DFT results

crystal & space group & case & method & remark & result \\
\hline
Fe$_2$S$_2$Se & - & 2D form & WC & not the ground state & density of electronic states g(E) within roughly 0.2 eV on either side of the Fermi level 1.143 states/eV per atom; electron spin polarization in an energy window around E$_F$ -1.47 %; largest single-site spin moment (m$_{max}$) 0.705 μB \\
MgSb$_2$ & P2$_1$/m, no. 11 & - & LAK & doubtful: it includes the strain energy of another functional's geometry & ΔH$_f$ 0.08 eV/atom \\
Ti$_2$ZrBa$_3$O$_9$ & P4mm, no. 99 & biaxially strained by -1.2% in the (001) plane & rigid-ion Morse (force field) & doubtful & strain-induced change in total energy 3.725 meV atom⁻¹; mean in-plane normal stress in the tension-positive convention -3.783 GPa \\
ordered Ge$_{0.75}$Si$_{0.25}$ & P3m1, no. 156 & (0001) in-plane biaxial strain of -2.25%, no out-of-plane cell relaxation & GFN1-xTB (tight binding) & - & strain-induced change in total energy 14.74 meV atom⁻¹; mean in-plane normal stress in the tension-positive convention -4.649 GPa \\
Zr$_5$SiN$_8$ & I$\bar{4}$, no. 82 & - & PET-OMat-S (machine-learned potential) & - & volume per atom 13.7 Å3/atom \\
B$_4$N$_3$As & P$\bar{6}$m2, no. 187 & - & r²SCAN+D3(BJ) & - & computed VBM–CBM gap 0.22 eV \\
Bi$_3$La$_5$ & P6$_3$/mcm, no. 193 & - & revTPSS & - & computed VBM–CBM gap 0.00 eV \\
Sn3GeO8 & Cmmm & +2% uniaxial strain along [010], other dimensions held & PET-OMAD-S (machine-learned potential) & - & strain-induced change in total energy 5.384 meV atom⁻¹; uniaxial stress (tension positive) 7.277 GPa \\
AuCo$_3$P$_6$ & R$\bar{3}$m, no. 166 & - & GGA-PBE & - & net spin moment 0.00 μB/atom \\
GeSSe & - & 2D form & GGA-PBE & doubtful & E$_{vac}$ − E$_{CBM}$ 5.90 eV \\
cubic TiBaO$_3$ & - & under uniaxial strain of +1% in the [001] direction & PBEsol+U & doubtful & direction-averaged hole mass m$_h$ (harmonic mean) 1.066 m_e \\
Ga$_4$Sb$_3$N & P$\bar{4}$3m, no. 215 & - & r²SCAN & - & crystal density 5.798 g/cc; mean nearest-neighbor separation 2.293 Å; length of lattice vector a 5.734 Å; mean N-site bond distance (CN = 4) 2.083 Å \\
Sn4Si4C5Ge3 & P3m1 & - & rev-vdW-DF2 & - & length of lattice vector a 3.453 Å; c 26.92 Å; crystal density 5.166 g/cc; mean nearest-neighbor separation 2.107 Å; shortest Ge–neighbor distance in the first coordination shell 2.279 Å; distance from Ge to its farthest first-shell neighbor 2.741 Å \\
NbTi$_2$HfN$_4$ & P2/m, no. 10 & - & GGA-PBE & - & ΔH$_f$ -1.55 eV/atom \\
CdIn2SiO6 & P4/mmm & - & MACE-MPA-0 (machine-learned potential) & without LO-TO splitting & highest phonon wavenumber at q = 0 (without LO–TO splitting) 952 1/cm \\
TaSbS$_5$ & P2/m, no. 10 & - & GGA-PBEsol & - & ΔH$_f$ -0.22 eV/atom \\